compound, space group, case, functional, remark, result
CO2, Pa-3, -, DFT-LDA, -, ΔEf -1.38 eV/atom
Rh₄Ni₂In₂BC, "I4/mmm, No. 139", -, DFT (PBEsol), -, volume 12.8 Å³/atom
cubic perovskite SrFeO₃, -, (001) plane strained biaxially by +1%, PET-OMat-S (machine-learned potential), -, energy relative to the unstrained structure 1.854 meV per atom; mean biaxial stress (tension positive) 2.461 GPa
YZnAl, Imm2, -, DFT (r2SCAN), -, ΔEf -0.53 eV/atom
Pd₃S, "Cmcm, No. 63", (010) plane strained biaxially by +1%, hybrid DFT (HSE06), -, calculated electronic band gap 0.00 eV
SnS2O6, P-3m1, -, rev-vdW-DF2, doubtful: two programs disagree under rev-vdW-DF2, orientationally averaged effective hole mass (harmonic average) 3.573 m₀
Cs₂NiH₄, "I4/mmm, No. 139", -, PBEsol+SOC, -, calculated electronic band gap 1.17 eV
Ge2SnSSe2, C2, C2 order with 56% unlike pairs, HSEsol, -, calculated electronic band gap 0.32 eV